- gaseous [AlMe2Cl]2, name: chlorodimethylaluminium dimer: ωB97M-V//ωB97X-D3(BJ) Al 3p AO contribution to the excess-electron MO (rearranged anion) 42 %, C 2p AO contribution to the excess-electron MO (rearranged anion) 16 %, Cl 3p AO contribution to the excess-electron MO (rearranged anion) 11 %, Al 3s AO contribution to the excess-electron MO (rearranged anion) 10 %, H 1s AO contribution to the excess-electron MO (rearranged anion) 5 %, C 2s AO contribution to the excess-electron MO (rearranged anion) 4 %
- gaseous Al(MeCp)Me2, name: dimethyl(methylcyclopentadienyl)aluminium: ωB97M-V//ωB97X-D3(BJ) (remark: the ion is at best metastable) Al 3p AO contribution to the excess-electron MO (rearranged anion) 52 %, Al 3s AO contribution to the excess-electron MO (rearranged anion) 16 %, C 2p AO contribution to the excess-electron MO (rearranged anion) 12 %, H 1s AO contribution to the excess-electron MO (rearranged anion) 6 %, share of the molecular orbital holding the rearranged anion's excess electron that falls outside the free atoms' occupied shells 10 %, spatial extent (rms radius) of the excess-electron orbital in the anion at its rearranged geometry 2.5 Å